First-principles data

formula; symmetry; system; method; remark; formation energy [eV per atom]
Sc3ZnAl3Si2; P-62m; -; PBEsol; -; -0.61
Ta2Mo5; R-3m; -; HSE06; doubtful: it includes the strain energy of another functional's geometry; -0.17
Cs3Ag2Cl3Br2; #139; -; BEEF-vdW; doubtful: it includes the strain energy of another functional's geometry; -1.48
WN2; P6422; -; r2SCAN+D3(BJ)+SOC; doubtful: it includes the strain energy of another functional's geometry; -0.26
ZrMoSi; #62; -; AM05; doubtful: it includes the strain energy of another functional's geometry; -0.79
Y3ScRu6Ni2; #160; -; MACE-MPA-0 (machine-learned potential); -; -0.35
SrNiO3; #186; -; PBEsol; -; -1.76
V4AuCuC2; #187; -; PET-OMAD-S (machine-learned potential); -; -0.37
La2Ni3PtSi2Ge2; #24; -; r²SCAN; -; -0.83
Nb4CoAs; #124; -; rMS-RPBEl; doubtful: it includes the strain energy of another functional's geometry; -0.35
ScGa11Ge6O30; #1; -; OFR2; doubtful: it includes the strain energy of another functional's geometry; -1.90
Y2Sc2CSn2; I4/mmm; -; r²SCAN; -; -1.00
Ca2ZnNAs; #123; -; PBEsol; -; -0.86
Sr2HfPbO6; #14; -; TPSS; doubtful: it includes the strain energy of another functional's geometry; -2.60
AgIn4; #87; -; r²SCAN; doubtful: it includes the strain energy of another functional's geometry; 0.04
Sn2TiS4Te2; #12; -; rVV10; -; -0.54
CuAgHgSiS4; I-4; -; PET-OMAD-S (machine-learned potential); -; -0.40
AgAl3AsPTe2; I212121; -; HSE06; -; -0.54
La2SnI2; P-3m1; -; LAK; doubtful: it includes the strain energy of another functional's geometry; -1.47
Hf2TiN2; #12; -; HSE06; -; -1.54
CoC4N2H8O4; #12; -; r2SCAN+rVV10; -; -0.63
HfVSn2O8; #71; -; HSE06; -; -2.35
Hf2ZrV2Se10; C2/m; sheet, 1 layer; BEEF-vdW; doubtful: it includes the strain energy of another functional's geometry; -0.96
Ag2Cu3Al; P2/m; -; SCAN+rVV10; doubtful: it includes the strain energy of another functional's geometry; -0.05